optB88-vdW//PBE0-D3(BJ) gives the gas-phase reaction Si(CH3)3(N(C(CH3)(NCH(CH3)2))(CH(CH3)2)) → CH3CH(CH3)NC(CH3)NC(CH3)CH3 + SiH(CH3)3 (remark: not checked against measurements) a reaction enthalpy at 298 K of 111.3 kJ/mol.
r²SCAN+rVV10//PBE0-D3(BJ) predicts that the gas-phase reaction SiH3N(C(CH3)(NCH(CH3)2))(CH(CH3)2) → CH3CH(CH3)NC(CH3)NC(CH3)CH3 + SiH4 (remark: not checked against measurements) has a reaction enthalpy at 298 K of 130.7 kJ/mol.